optPBE-vdW run on LaPt2Zn2 (P4/mmm, No. 123) finished: energy of formation = -0.84 eV/atom
r2SCAN run on CoMoIrRh (Pmmm, No. 47) finished: density of states within about 0.2 eV of the Fermi level = 0.958 states/eV per atom, mean Fermi velocity = 3.262 10⁵ m/s, shear modulus (Hill average) = 166.9 GPa, Young's modulus (Hill average) = 424.5 GPa, Poisson's ratio (Hill average) = 0.272, longitudinal speed of sound in a polycrystal = 6.166 km/s